Simulation summary

Q: What does DFT-PBEsol give for CaGaSi [Imma]?
A: The ρ is 4.083 g/cm3, the mean nearest-neighbour (NN) spacing is 2.853 Å, the cell length a is 5.380 Å, the b-axis length is 5.420 Å, the lattice parameter c is 7.692 Å and the average distance from the Ga site to its 6 nearest neighbors is 2.703 Å.

Q: What does DFT-PBEsol give for K3Ag2AuCl6 [C2/m]?
A: The ρ is 2.773 g/cm3, the mean nearest-neighbour (NN) spacing is 2.488 Å, the cell length a is 8.370 Å, the b-axis length is 14.35 Å, the lattice parameter c is 7.851 Å and the angle between the a and c axes of the conventional cell is 109.4 deg.

Task: estimate the DFT-r2SCAN result for NaLuRuH6 [F-43m].
Answer: ρ 6.211 g/cm3, mean nearest-neighbour (NN) spacing 1.857 Å, cell length a 6.884 Å and average distance from the Lu site to its 12 nearest neighbors 2.434 Å

Q: What does DFT-r2SCAN give for ScSn [Cmcm]?
A: The ρ is 5.724 g/cm3, the mean nearest-neighbour (NN) spacing is 2.935 Å, the cell length a is 4.245 Å, the b-axis length is 10.82 Å, the lattice parameter c is 4.132 Å and the average distance from the Sn site to its 2 nearest neighbors is 2.958 Å.

Q: What does DFT-r2SCAN give for La3In2Ge [P-3m1]?
A: The ρ is 6.814 g/cm3, the mean nearest-neighbour (NN) spacing is 3.264 Å, the cell length a is 5.453 Å, the lattice parameter c is 6.803 Å and the average distance from the Ge site to its 8 nearest neighbors is 3.294 Å.

Q: What does DFT-r2SCAN give for VAu3 [P4/mmm] (remark: not the ground state; doubtful)?
A: The ρ is 16.23 g/cm3, the mean nearest-neighbour (NN) spacing is 2.769 Å, the cell length a is 2.845 Å, the lattice parameter c is 8.116 Å and the average distance from the V site to its 12 nearest neighbors is 2.778 Å.

Q: What does DFT-PBEsol give for Zr2Zn [I4/mmm]?
A: The ρ is 6.966 g/cm3, the mean nearest-neighbour (NN) spacing is 2.885 Å, the cell length a is 3.255 Å, the lattice parameter c is 11.15 Å and the average distance from the Zr site to its 12 nearest neighbors is 3.084 Å.
Experimentally, it has a = 3.3, c = 11.26 Å (MoSi2 type).

Q: What does DFT-r2SCAN give for HfRhCo4 [F-43m]?
A: The ρ is 11.22 g/cm3, the mean nearest-neighbour (NN) spacing is 2.517 Å, the cell length a is 6.739 Å and the average distance from the Hf site to its 16 nearest neighbors is 2.824 Å.

Q: What does DFT-r2SCAN give for Sc3C [R-3c]?
A: The ρ is 3.182 g/cm3, the mean nearest-neighbour (NN) spacing is 2.305 Å, the cell length a is 5.712 Å, the lattice parameter c is 16.27 Å and the average distance from the C site to its 6 nearest neighbors is 2.305 Å.

Q: What does DFT-r2SCAN give for Ga5PBi3Sb [R3m]?
A: The ρ is 6.483 g/cm3, the mean nearest-neighbour (NN) spacing is 2.605 Å, the cell length a is 4.338 Å, the lattice parameter c is 53.19 Å and the average distance from the Bi site to its 4 nearest neighbors is 2.705 Å.

Task: estimate the DFT-PBEsol result for KAlO2 [C2].
Answer: ρ 2.132 g/cm3, mean nearest-neighbour (NN) spacing 1.995 Å, cell length a 11.32 Å, b-axis length 5.937 Å, lattice parameter c 4.963 Å and angle between the a and c axes of the conventional cell 113.7 deg

Q: What does DFT-r2SCAN give for CsMgSb [P4/nmm]?
A: The ρ is 4.204 g/cm3, the mean nearest-neighbour (NN) spacing is 3.243 Å, the cell length a is 4.945 Å, the lattice parameter c is 9.014 Å and the average distance from the Cs site to its 9 nearest neighbors is 3.979 Å.

Q: What does DFT-r2SCAN give for CdO [Cmc21]?
A: The ρ is 6.473 g/cm3, the mean nearest-neighbour (NN) spacing is 2.200 Å and the average nearest-neighbor distance around O (CN = 4) is 2.207 Å.
When CdO (cubic, Fm-3m) is measured, the density is 8.192 g/cm³.

Q: What does DFT-r2SCAN give for ZrVSn [P4/nmm]?
A: The ρ is 7.394 g/cm3, the mean nearest-neighbour (NN) spacing is 2.789 Å, the cell length a is 3.894 Å, the lattice parameter c is 7.728 Å and the average distance from the Sn site to its 9 nearest neighbors is 2.835 Å.

Q: What does DFT-r2SCAN give for HfZrCdAg [P4mm]?
A: The ρ is 9.788 g/cm3, the mean nearest-neighbour (NN) spacing is 2.971 Å, the cell length a is 3.211 Å, the lattice parameter c is 8.064 Å and the average distance from the Cd site to its 14 nearest neighbors is 3.216 Å.

Task: estimate the DFT-HSE06 result for NaAgHgSiTe4 [I-4].
Answer: ρ 5.399 g/cm3, mean nearest-neighbour (NN) spacing 2.666 Å, cell length a 6.820 Å, lattice parameter c 11.51 Å and average distance from the Hg site to its 4 nearest neighbors 2.856 Å

Task: estimate the DFT-r2SCAN result for ordered Ba1.5Sr1.5Zn [Immm].
Answer: ρ 3.690 g/cm3, mean nearest-neighbour (NN) spacing 3.592 Å, cell length a 5.779 Å, b-axis length 5.795 Å, lattice parameter c 21.65 Å and average nearest-neighbor distance around Sr (CN = 12) 4.116 Å

Task: estimate the DFT-r2SCAN result for Lu2AsPO8 [I-4m2].
Answer: ρ 6.671 g/cm3, mean nearest-neighbour (NN) spacing 1.724 Å, cell length a 6.898 Å, lattice parameter c 6.108 Å and average nearest-neighbor distance around P (CN = 4) 1.544 Å

Q: What does DFT-PBEsol give for Sc3FeRh2 [P4/mmm]?
A: The ρ is 7.050 g/cm3, the mean nearest-neighbour (NN) spacing is 2.703 Å, the cell length a is 3.143 Å, the lattice parameter c is 9.456 Å and the first-shell ⟨d⟩ at the Sc site is 2.860 Å.

Q: What does DFT-PBEsol give for Cs3NbO2S2 [Imm2]?
A: The ρ is 3.439 g/cm3, the mean nearest-neighbour (NN) spacing is 2.402 Å, the cell length a is 6.608 Å, the b-axis length is 10.86 Å, the lattice parameter c is 7.909 Å and the average distance from the Nb site to its 2 nearest neighbors is 1.806 Å.

Q: What does DFT-r2SCAN give for MgZrCuAg [F-43m]?
A: The ρ is 6.796 g/cm3, the mean nearest-neighbour (NN) spacing is 2.834 Å, the cell length a is 6.546 Å and the average distance from the Cu site to its 8 nearest neighbors is 2.834 Å.

Q: What does DFT-PBEsol give for Sr2NiCu [Amm2]?
A: The ρ is 4.803 g/cm3, the mean nearest-neighbour (NN) spacing is 2.722 Å, the cell length a is 4.195 Å, the b-axis length is 4.327 Å, the lattice parameter c is 11.33 Å and the average distance from the Sr site to its 7 nearest neighbors is 3.188 Å.

Q: What does DFT-r2SCAN give for SrPdAuSiGe [C2]?
A: The ρ is 8.243 g/cm3, the mean nearest-neighbour (NN) spacing is 2.662 Å, the average nearest-neighbor distance around Si (CN = 5) is 2.502 Å and the average nearest-neighbor distance around Ge (CN = 5) is 2.590 Å.

Q: What does DFT-r2SCAN give for Co2PdPt5 [I4/mmm]?
A: The ρ is 17.24 g/cm3, the mean nearest-neighbour (NN) spacing is 2.733 Å, the cell length a is 5.465 Å, the lattice parameter c is 7.736 Å, the average nearest-neighbor distance around Pt (CN = 12) is 2.733 Å and the average nearest-neighbor distance around Pd (CN = 12) is 2.733 Å.